{"compound": "Nb self-diffusion along the Σ5 (210)[001] symmetric tilt grain boundary in bcc Nb", "method": "DFT (PBEsol)", "remark": "the same calculation in r2SCAN missed its lab check; may depend on the cell's width", "niobium self-interstitial migration barrier, [1-20] direction [eV]": 1.73}